Calculated properties

compound	symmetry	system	functional	remark	IP [eV]
RbLiCdS2	C2/m	(010) surface, 8.4 Å film	r2SCAN+D3(BJ)-ATM	-	4.77
Cs$_{2}$PdH$_{4}$(100) surface	P4$_{2}$/mnm	d$_{slab}$ = 9.2 Å	WC	-	4.04
Cs2Se	-	(010) film, about 10 Å thick, with K for the outermost Cs	DFT-LDA	-	3.51
NaLiZnO$_{2}$(100) surface	C2/m	d$_{slab}$ = 5.3 Å	DFT (PBEsol)	-	3.90
Na3Ba3PBi2	P-62m	(10-10) surface, 21.7 Å film	DFT-LDA	-	3.09
ZnGa4As4S	R3m	(11-20) surface, 6.0 Å film	mBEEF	-	5.53
Pb4GeTe5	I4	(100) surface, 15.0 Å film	HISS	-	5.13
Pb4SnSSe4	C2/m	(110) surface, 8.1 Å film	r2SCAN+SOC	-	4.84
AsP	C2/m	nanosheet, number of layers: 3	r2SCAN+D3(BJ)	-	5.27
Cs2PdTeO6	P-3m1	(11-20) surface, 12.8 Å film	r2SCAN meta-GGA	-	6.11
BaAgSn	P213	(001) surface, 7.3 Å film	r2SCAN meta-GGA	-	2.45
In$_{2}$S$_{2}$Se	R$\bar{3}$m	nanosheet, 1-layer-thick film	DFT-LDA	-	6.55
TiSnS$_{3}$Se	Pm	nanosheet, 1-layer-thick film	rev-vdW-DF2	doubtful	6.36
La2ZnPtO6	P21/c	(010) surface, 11.4 Å film	DFT (PBEsol)	-	5.21
InCrS$_{3}$	-	neutral Cr on the In site in a sheet, simulation box of 20 atoms	r2SCAN meta-GGA	doubtful	6.45
SrScAgSeTe$_{2}$(110) surface	Cmcm	d$_{slab}$ = 8.1 Å	DFT-LDA	-	5.10
MoSeTe	-	Te-site Bi in a sheet, 1 out of 12	HSE06 hybrid DFT	-	5.29
InAlAsSb(110) surface	Pmn2$_{1}$	d$_{slab}$ = 15.0 Å	r2SCAN meta-GGA	-	5.14
Ag$_{2}$SnS$_{2}$Te(100) surface	Cmc2$_{1}$	d$_{slab}$ = 12.3 Å	HSE06 hybrid DFT	-	5.93
RbNa$_{2}$AuO$_{2}$(100) surface	Pnnm	d$_{slab}$ = 11.2 Å	r2SCAN+SOC	-	3.23
Rb$_{4}$SSe(101) surface	P4/mmm	d$_{slab}$ = 9.0 Å	DFT (PBEsol)	-	3.04
Cd4MnS4Se	I-4	(100) surface, 18.3 Å film	DFT (PBEsol)	-	5.23
NaF$_{3}$(11$\bar{2}$0) surface	R$\bar{3}$m	d$_{slab}$ = 5.6 Å	HLE17	-	10.13
Cd$_{3}$Zn$_{2}$SeTe$_{4}$(010) surface	Imm2	d$_{slab}$ = 4.4 Å	HSE06 hybrid DFT	-	5.77
CaPbO3	Pnma	(001) surface, 5.7 Å film	HISS	-	6.65
inverse perovskite Sr$_{3}$GeO(001) surface	Pnma	d$_{slab}$ = 10.6 Å	r2SCAN meta-GGA	-	1.91
Na$_{2}$AgCl$_{3}$(001) surface	Immm	d$_{slab}$ = 11.7 Å	r2SCAN meta-GGA	-	5.22
scheelite-type ScVO$_{4}$(001) surface	-	d$_{slab}$ = 10.6 Å	DFT (PBEsol)	-	7.75
In2Ga2Se3Te	Pm	sheet, 2 layers	rVV10	doubtful	5.47
Pb2Sn2S3Se	P4mm	(110) surface, 11.7 Å film	HISS+SOC	-	4.95
SnGe2	Imma	(110) surface, 9.9 Å film, hydrogen-capped	vdW-DF3-opt2	-	4.80
InAl$_{4}$AsSb$_{4}$(11$\bar{2}$0) surface	R3m	d$_{slab}$ = 6.5 Å	DFT-LDA	-	5.15